First-principles data

monoclinic Cu2MoO5 (C2/m, monoclinic) by Boltzmann equation in r²SCAN+U => mode-averaged phonon linewidth normalized by frequency at 300 K in r2SCAN with a Hubbard U correction 5.1 %
cubic CaCu6O8 (Fm-3m, cubic), temperature: 300 by Boltzmann equation in r²SCAN+U => mode-averaged phonon linewidth normalized by frequency at 300 K in r2SCAN with a Hubbard U correction 0.9 %, proportion of κ_lat due to intermode phonon tunnelling at 300 K (Boltzmann transport, r²SCAN+U) 1.86 %
orthorhombic MgV4O10 (Amm2, orthorhombic), temperature: 300 by Boltzmann equation in r²SCAN+U => mode-averaged phonon linewidth normalized by frequency at 300 K in r2SCAN with a Hubbard U correction 4.2 %
tetragonal NiTiTeO6 (P4_2nm, tetragonal), temperature: 300 by Boltzmann equation in r²SCAN+U => mode-averaged phonon linewidth normalized by frequency at 300 K in r2SCAN with a Hubbard U correction 1.2 %, proportion of κ_lat due to intermode phonon tunnelling at 300 K (Boltzmann transport, r²SCAN+U) 2.39 %